formula  space group  case  theory  remark  result
Ga₃Ir₂La₃ (010)  Cmcm  -  r2SCAN  on (010), C next to La, H to Ir and La  r²SCAN barrier height ΔE‡ for dissociating adsorbed CH₄ 0.88 eV; r2SCAN activation energy for CH₄ dissociation from the gas phase 0.733 eV; adsorption energy ΔE_ads of CH₄ dissociated into neighboring fragments, calculated with r2SCAN 0.12 eV; r2SCAN TS energy for CH₄ dissociation relative to the gas-phase molecule and clean surface 0.73 eV
BaCuP  P63/mmc  (10-12) surface  r2SCAN  on (10−12), C next to Ba, H to Ba and P  r²SCAN barrier height ΔE‡ for dissociating adsorbed CH₄ 1.20 eV; r2SCAN activation energy for CH₄ dissociation from the gas phase 1.028 eV; r2SCAN TS energy for CH₄ dissociation relative to the gas-phase molecule and clean surface 1.03 eV
BaLi₃Ge₂ (100)  C2/m  -  r2SCAN  on (100), C next to Ba, H to Ba and Ge  r²SCAN barrier height ΔE‡ for dissociating adsorbed CH₄ 1.11 eV; r2SCAN activation energy for CH₄ dissociation from the gas phase 0.986 eV; r2SCAN TS energy for CH₄ dissociation relative to the gas-phase molecule and clean surface 0.99 eV
chalcopyrite magnesium silicon arsenide (110)  -  -  r2SCAN  on (110), C next to Si, H to As and Si  r²SCAN barrier height ΔE‡ for dissociating adsorbed CH₄ 1.53 eV; r2SCAN activation energy for CH₄ dissociation from the gas phase 1.396 eV; r2SCAN TS energy for CH₄ dissociation relative to the gas-phase molecule and clean surface 1.40 eV
Pd₂Y₅Te₂ (100)  Cmce  -  r2SCAN  on (100), next to Y  r²SCAN barrier height ΔE‡ for dissociating adsorbed CH₄ 0.80 eV; r2SCAN activation energy for CH₄ dissociation from the gas phase 0.681 eV; r2SCAN TS energy for CH₄ dissociation relative to the gas-phase molecule and clean surface 0.68 eV
MgZn2Te3  Cc  (010) surface  r2SCAN  on (010), C next to Zn, H to Te and Zn  r²SCAN barrier height ΔE‡ for dissociating adsorbed CH₄ 2.19 eV; r2SCAN activation energy for CH₄ dissociation from the gas phase 2.032 eV; r2SCAN TS energy for CH₄ dissociation relative to the gas-phase molecule and clean surface 2.03 eV
Pb₃Au₂Ca₃ (112̄1)  P6̄2m  -  r2SCAN  on the Pb side of (11−21), C next to Ca, H to Ca and Pb  r²SCAN barrier height ΔE‡ for dissociating adsorbed CH₄ 1.70 eV; r2SCAN activation energy for CH₄ dissociation from the gas phase 1.533 eV; adsorption energy ΔE_ads of CH₄ dissociated into neighboring fragments, calculated with r2SCAN 1.34 eV; r2SCAN TS energy for CH₄ dissociation relative to the gas-phase molecule and clean surface 1.53 eV
HfPtAl  P-62m  (11-21) surface  r2SCAN  on the HfPt side of (11−21), C next to Hf, H to Hf and Pt  r²SCAN barrier height ΔE‡ for dissociating adsorbed CH₄ 0.70 eV; r2SCAN activation energy for CH₄ dissociation from the gas phase 0.443 eV; r2SCAN TS energy for CH₄ dissociation relative to the gas-phase molecule and clean surface 0.44 eV